Calculated properties

Q: What does r2SCAN give for Cu (fcc) sigma-7 (321)[-111] symmetric tilt grain boundary with Mg solute (one impurity atom per 0.96 nm²) (remark: not checked against measurements)?
A: The free-surface segregation energy from a substitutional site in bulk Cu (negative if bound) (solute at its most stable site on either fracture surface) is -0.87 eV.